| Crystal | Space group | Method | Remark | Calculated band gap [eV] | measured |
|---|---|---|---|---|---|
| tetragonal ordered BeSe0.5S0.5 | I-42d | HSE | - | 3.69 | - |
| monoclinic B8CuO16Tb2 | P2_1/c | HSE | 4f levels left out | 4.58 | - |
| FrAuH3 | I4/mmm | r²SCAN | - | 3.28 | - |
| Li4FeNbO6 | C2 | r2SCAN+U | - | 2.73 | - |
| monoclinic H2I2Ni | C2/m | HSE | - | 2.46 | - |
| orthorhombic O4Rb5Y | Pmmn | HSE | - | 3.17 | - |
| orthorhombic PtZn2 | Immm | r²SCAN | - | 0.00 | - |
| willemite (O4SiZn2) | - | GW (G0W0 from r2SCAN) | - | 5.94 | band gap 5.4 eV (willemite) |
| monoclinic Ca2Na3O6Ru | C2/m | HSE | - | 3.04 | - |
| MgHg3Te4 | Pmn21 | HSE | - | 0.83 | - |
| cubic AuRh2Se4 | Fd-3m | r²SCAN | - | 0.00 | - |
| monoclinic Pd3S2 | C2/c | HSE | - | 0.00 | - |
| tetragonal BCa2N3Sr | P4/mmm | r²SCAN | - | 0.49 | - |
| chalcopyrite As2BeGe | - | r²SCAN | - | 0.92 | - |
| monoclinic Co3Ni2Pt2 | C2/m | r²SCAN | - | 0.00 | - |
| trigonal ordered LiSr0.5Ca0.5Sb | P-3m1 | HSE | - | 0.98 | - |